DFT results

With DFT-PBEsol, we obtain for GeSiO$_{4}$ [Cmmm, #65] (-1% uniaxial strain along [001]) a computed energy band gap of 3.00 eV.
With BLYP, we obtain for Co$_{4}$InGe [P$\bar{6}$m2, #187] a computed energy band gap of 0.00 eV.